Simulation summary

amorphous InGaZnO4 of low density (5.53 g/cm³), O atom (bonded to 1 Ga and 2 Zn; 2.95 Å from the defect) at interstitial H (charge -1; as H on metal; nearest metals Zn at 1.6 Å, Zn at 1.7 Å, Zn at 2.9 Å, Zn at 3.1 Å and In at 3.3 Å) by DFT (r2SCAN) (remark: such values missed their lab check; a learned potential made the glass; usually not the lowest form at this charge) → quadrupole coupling C_Q of ¹⁷O 5.83 MHz, field-gradient asymmetry η 0.25